DFT (PBE) gives a rock-salt NZr(110) slab [Fm-3m, #225] (4.9 Å film) a γ_surf of 2.7 J/m².
DFT (PBE) predicts that a (110) slab of tetrataenite (FeNi) (3.5 Å film) has a density of states within about 0.2 eV of the Fermi energy of 1.020 states/eV per atom, a spin polarisation in the vicinity of the Fermi level of -66.15 % and a largest local spin magnetic moment μ_spin of 2.899 μ_B.
DFT (PBEsol) predicts that a Cu5Ni(100) slab [C2/m, #12] (8.2 Å film) has a work function Φ of 5.0 eV.
mBJ predicts that MgPbHfTiO6 [R3m] has a directional harmonic mean hole mass ⟨1/m_h*⟩⁻¹ of 1.481 m0.
PBE+D3(BJ) gives a 2D form of HfS2 [P63mc, #186] (2 layers) a nearest-neighbor distance averaged over all atoms of 2.544 Å, a z_max − z_min of the atomic positions of 8.788 Å and an average interlayer spacing of 5.870 Å.
DFT (PBEsol) gives the (010) surface of Ta2AsP [Imm2] (6.8 Å film) a density of states within about 0.2 eV of the Fermi energy of 0.525 states/eV per atom.
DFT (PBEsol) predicts that Co2NiSi6 [P-3m1, #164] has a heat of formation of -0.6 eV atom⁻¹.
rev-vdW-DF2 gives the neutral oxygen vacancy (next to 4 Ge) in ordered Sn0.5Ge0.5O [P4/nmm, #129] (32-atom cell, from the pure elements) a defect formation energy of 4.2 eV.
PET-OMat-S (machine-learned potential) gives Ni2Sc2SnTe [R3m, #160] a heat of formation of -0.8 eV atom⁻¹.
DFT (PBEsol) gives a zinc-on-aluminum substitution (4-fold site) in a sheet of Al2CuS4 (1 in 8) a density of states within about 0.4 eV of the Fermi energy of 0.353 states/eV per atom.
DFT (PBE) gives the neutral sulfur vacancy (next to 2 Hf and 1 Ta) in HfS2Se2Ta [Pm, #6] (24-atom cell, from the pure elements) (remark: doubtful: it includes the strain energy of another functional's geometry) a defect formation energy of 3.5 eV.
mBJ predicts that a fluorine-on-oxygen substitution in LiNbO3-type MgO3Si (1 in 24) has a total spin magnetic moment of the cell of 1 μ_B and a largest local spin magnetic moment μ_spin of 0.382 μ_B.